Calculated properties

DD-PBE0 run on interstitial H in amorphous In-Si-O with an In/Si atomic ratio of 14/1, site-averaged (remark: a learned potential made the glass; not checked against measurements; some of its traps are shallow in r2SCAN, and may ionise in a larger cell) finished: total energy of the O–H configuration with two electrons trapped nearby minus that of the hydride, both at charge -1 = -0.45 eV